Sr2ZnBiSb (P21/m, monoclinic)
functional: r2SCAN+rVV10
mean Bader charge (Sr): 1.40 e
mean Bader charge (Zn): 0.05 e
mean Bader charge (Bi): -1.22 e
mean Bader charge (Sb): -1.64 e

Ca2Mg2NiAs3 (P63/mmc, hexagonal)
functional: r2SCAN
mean Bader charge (Ca): 1.45 e
mean Bader charge (Mg): 1.59 e
mean Bader charge (Ni): -0.24 e
mean Bader charge (As): -1.95 e

PdAuGa4 (I41/amd, tetragonal)
functional: r2SCAN
mean Bader charge (Pd): -0.96 e
mean Bader charge (Au): -1.13 e
mean Bader charge (Ga): 0.52 e

Ba2CuZn (Amm2)
functional: r2SCAN
mean Bader charge (Ba): 0.97 e
mean Bader charge (Cu): -1.06 e
mean Bader charge (Zn): -0.89 e

ScIn2Br5 (C2/c, monoclinic)
functional: r2SCAN+rVV10
mean Bader charge (Sc): 1.91 e
mean Bader charge (In): 0.74 e
mean Bader charge (Br): -0.68 e

K2HfF6 (Fm-3m, cubic)
functional: r2SCAN
mean Bader charge (K): 0.92 e
mean Bader charge (Hf): 2.85 e
mean Bader charge (F): -0.78 e

Tl2GeI2Cl2 (I4/mmm, tetragonal)
functional: r2SCAN+rVV10
mean Bader charge (Tl): 0.69 e
mean Bader charge (Ge): 1.04 e
mean Bader charge (I): -0.54 e
mean Bader charge (Cl): -0.67 e

CuTaF6 (R-3, rhombohedral)
functional: r2SCAN
mean Bader charge (Cu): 0.97 e
mean Bader charge (Ta): 3.23 e
mean Bader charge (F): -0.70 e

Ag2In (I4/mmm, tetragonal)
functional: r2SCAN
mean Bader charge (Ag): -0.18 e
mean Bader charge (In): 0.36 e

Sn4AsTe7 (P-3m1, trigonal)
functional: r2SCAN+rVV10
mean Bader charge (Sn): 0.70 e
mean Bader charge (As): 0.18 e
mean Bader charge (Te): -0.43 e

C10H14B2Cl4MnN2O4 (P-1, triclinic)
functional: r2SCAN+rVV10
mean Bader charge (N): -1.36 e
mean Bader charge (H): 0.34 e
mean Bader charge (Mn): 1.44 e
mean Bader charge (B): 2.31 e
mean Bader charge (C): 0.07 e
mean Bader charge (O): -1.45 e

Sc5Se5S2 (C2/m, monoclinic)
functional: r2SCAN
mean Bader charge (Sc): 1.79 e
mean Bader charge (Se): -1.27 e
mean Bader charge (S): -1.30 e

BaNd2PdO5 (P4/mbm)
functional: r2SCAN
mean Bader charge (Ba): 1.55 e
mean Bader charge (Nd): 2.14 e
mean Bader charge (Pd): 0.74 e
mean Bader charge (O): -1.31 e

AuInSn (F-43m)
functional: r2SCAN
mean Bader charge (Au): -1.04 e
mean Bader charge (In): 0.60 e
mean Bader charge (Sn): 0.44 e

spinel CdCr2O4 (Fd-3m, cubic)
functional: r2SCAN+U
mean Bader charge (Cd): 1.28 e
mean Bader charge (Cr): 1.86 e
mean Bader charge (O): -1.25 e

FrSnAs (P63mc, hexagonal)
functional: r2SCAN+rVV10
mean Bader charge (Fr): 0.69 e
mean Bader charge (Sn): 0.28 e
mean Bader charge (As): -0.96 e

C9H7N7 (Pc, monoclinic)
functional: r2SCAN+rVV10
mean Bader charge (C): 0.38 e
mean Bader charge (H): 0.19 e
mean Bader charge (N): -0.68 e

Mg2Zn16Ga (R3m, rhombohedral)
functional: r2SCAN
mean Bader charge (Mg): 1.60 e
mean Bader charge (Zn): -0.19 e
mean Bader charge (Ga): -0.22 e

Y2AuZn16 (R3m, rhombohedral)
functional: r2SCAN
mean Bader charge (Y): 1.64 e
mean Bader charge (Au): -1.00 e
mean Bader charge (Zn): -0.14 e

Sc4NiGa (P21/m, monoclinic)
functional: r2SCAN
mean Bader charge (Sc): 1.27 e
mean Bader charge (Ni): -2.69 e
mean Bader charge (Ga): -2.39 e

Ti3WN4 (Pm-3m, cubic)
functional: r2SCAN
mean Bader charge (Ti): 1.80 e
mean Bader charge (W): 1.86 e
mean Bader charge (N): -1.81 e

Mg3Pt2Ge3 (Cmcm)
functional: r2SCAN
mean Bader charge (Mg): 1.62 e
mean Bader charge (Pt): -1.80 e
mean Bader charge (Ge): -0.42 e

Ag14AlSi (Amm2, orthorhombic)
functional: r2SCAN
mean Bader charge (Ag): -0.06 e
mean Bader charge (Al): 1.04 e
mean Bader charge (Si): -0.18 e

Ca2Ni3IrSb4 (P-4m2, tetragonal)
functional: r2SCAN
mean Bader charge (Ca): 1.43 e
mean Bader charge (Ni): -0.37 e
mean Bader charge (Ir): -1.11 e
mean Bader charge (Sb): -0.16 e